formula & symmetry & system & method & remark & result \\
\hline
ZnInGaO4 & R3m & B on Ga's site, ordered model, neutral, 1e20 defects/cm³, averaged over directions & r²SCAN + T-matrix and Boltzmann transport & this method missed its lab check; the real, disordered material conducts heat much less well & 300 K lattice thermal conductivity with phonon MFPs boundary-limited to 20 nm 4.80 W m⁻¹ K⁻¹; 300 K lattice thermal conductivity with phonon MFPs boundary-limited to 100 nm 8.21 W m⁻¹ K⁻¹; 300 K lattice thermal conductivity with phonon MFPs boundary-limited to 1000 nm 14.1 W m⁻¹ K⁻¹ \\
diamond cubic Si & Fd-3m & Sb on Si's site next to interstitial C, charge 0, spin 1/2, about Cs symmetry, nucleus: Si with 1 C at 1.77 Å, 2 Si at 2.31 Å and 1 Sb at 2.67 Å, 2.74 Å from the atom with the most spin & DD-PBE0 on HSE06 geometries & the isotropic part lacks core polarization & isotropic part of the ²⁹Si hyperfine tensor -28.0 MHz; axial spin-dipolar term b of the ²⁹Si A-tensor (A∥ = a$_{iso}$ + 2b) 0.54 MHz \\
gaseous TaCl3 & - & name: tantalum trichloride & ωB97M-V//ωB97X-D3(BJ) & a ground state's spin is unsure; spin-contaminated & weight of Ta-centered 5d orbitals in the vertical-ionization hole orbital 71 %; weight of Ta-centered 6s orbitals in the vertical-ionization hole orbital 24 %; RMS radius of the vertically ionized orbital 1.5 Å \\
low quartz (silicon(IV) oxide) & - & N-Zr pair (N$_\text{O}$–Zr$_\text{Si}$), charge +1, C1 symmetry, atom: the defect's N, with 1 O, 1 Si and 1 Zr as neighbours & r2SCAN meta-GGA & the structure may be metastable in r2SCAN & maximum eigenvalue of the atom's 3×3 on-site Hessian block (all other atoms frozen) 39.3 eV/Å²; on-site IFC (intermediate axis, other atoms fixed) 24.2 eV/Å²; lowest eigenvalue of the single-atom Hessian (all other atoms frozen) 8.33 eV/Å² \\
MnF$_{3}$ + F⁻ channel of DEA to gaseous MnF$_{4}$ & - & - & r²SCAN-D4//ωB97X-D3(BJ) & not checked against measurements & thermochemical reaction threshold ΔE(0 K) -0.21 eV \\
the gas-phase reaction As(iPr)3 → As(iPr)2 + iPr & - & - & a collision-limit estimate on PBE0-D3(BJ) & not checked against measurements & log10 of an upper bound on the high-pressure rate constant in s⁻¹ at 200 °C -4.7; log10 of an upper bound on the high-pressure rate constant in s⁻¹ at 300 °C -0.4; log10 of an upper bound on the high-pressure rate constant in s⁻¹ at 400 °C 2.7 \\
fluorinated monoclinic HfO2(-111), with 18.3 F per nm² & - & C atom (bonded to 3 H and N; one of 2 alike) of intact adsorbed SiMe3(NMe2), coverage 0.76 per nm² & r²SCAN ΔSCF on r²SCAN+rVV10 geometries & its lab check passed, but had no case like this; the surface is metastable, as it has a lower form; a bond of the surface opens & carbon 1s ionisation energy referred to the adsorbate-free surface's vacuum level after calibration against a single measured line 292.69 eV \\
Ta4N5 & I4/m & Cu migration by the interstitial mechanism & PBEsol on r²SCAN geometries & not checked against measurements; a lower path may be missing & diffusion barrier along [001] 4.69 eV; upper bound on the barrier to 3D long-range migration, E$_{m}$ 5.05 eV; formation energy of the highest transition state for Cu migration, referenced to bulk Cu 7.10 eV \\
the reactant complex of the gas-phase reaction Al(CH3CH(CH3)O)(CH3)2 + Si(CH3)(OSiH3)3 → Al(CH3)3 + Si(OSiH3)3(OCH(CH3)2) & - & singlet; second reactant: a molecular model of a methyl; surface modeled: a low-k organosilicate & r²SCAN-D4//ωB97X-D3(BJ) & not checked against measurements & H$_{rel}$ (298 K, separated reactants as zero) -88.0 kJ mol⁻¹ \\
SiHCl$_{2}$(ads) → SiHCl(ads) + Cl(ads) on Si-terminated CoSi$_{2}$(111) & - & - & rev-vdW-DF2 & - & length of the breaking Cl-Si bond in the transition state 2.71 Å; ν$_{imag}$ of the transition state (magnitude, slab frozen) 71 cm⁻¹; total net Bader charge of the adsorbed species in the TS geometry -0.41 e; ZPVE correction to the forward barrier height -0.02 eV \\
interstitial Cu in amorphous HfAl$_{2}$O$_{5}$ & - & charge q = +1, E$_{F}$ − E$_{VBM}$ = E$_{g}$/2, mean of the per-cell minimum-energy sites & PBEsol on r²SCAN geometries & not checked against measurements; a learned potential made the glass; the glass settled further in some cells & solution energy referenced to bulk Cu 0.96 eV; solution energy referenced to the isolated Cu atom -3.11 eV \\
reaction cyclo[CH(SiI3)CHCHCHCH]* → cyclo[CH(SiI2)CHCHCHCH]* + I* on IrSi(011) & - & - & non-spin-polarized r²SCAN+rVV10//rev-vdW-DF2 in VASP & the same calculation in rev-vdW-DF2 missed its lab check; these minima needn't be the lowest & forward reaction barrier relative to the local minimum directly before the TS 0.848 eV; reverse activation barrier from the local minimum immediately after the transition state 0.237 eV \\
Si at the (21-31) twin boundary in hcp Ru & - & one solute atom per 0.93 nm² & DFT (PBEsol) & only its sign in r2SCAN was checked against measurements & solute-induced change in the work of separation per solute atom in the Rice-Wang model, lowest-energy site on either fracture surface (negative = embrittling) -0.74 eV \\
intermediate in the aqueous cleavage of the Si-O bond of Si(OH)2-O in the ring Si(OH)2O(SiH2O)3 (a cluster model of SiO2) by F⁻ & - & 3 further explicit waters, etchant at 1 mol/L, associative path; at this point: adduct & B3LYP-D4/C-PCM & - & Si–O(leaving group) distance 1.677 Å; new Si–F bond length 1.796 Å; angle between the newly bound group and the leaving group at the reaction center 87 deg \\
gas-phase ligand exchange MoO2Cl2 + Al(N(CH3)2)3 → MoO2(N(CH3)2)Cl + Al(N(CH3)2)2Cl & - & - & PBE0-D3(BJ)//ωB97X-D3(BJ) & not checked against measurements & ΔH$_{TS}$ (298 K, singlet, step 1 of 2, vs. separated reactants) -58.0 kJ mol⁻¹ \\
the gas-phase ligand exchange Ga(C2H5)3 + AlH3 → GaH(C2H5)2 + AlH2(C2H5) & - & - & collision theory for hard spheres 5 Å across & not checked against measurements; no saddle was found, and the real rate may be far lower & upper bound on log10(k$_{∞}$/cm³ molecule⁻¹ s⁻¹) at 100 °C -9.4; upper bound on log10(k$_{∞}$/cm³ molecule⁻¹ s⁻¹) at 200 °C -9.3; upper bound on log10(k$_{∞}$/cm³ molecule⁻¹ s⁻¹) at 300 °C -9.3; upper bound on log10(k$_{∞}$/cm³ molecule⁻¹ s⁻¹) at 400 °C -9.2 \\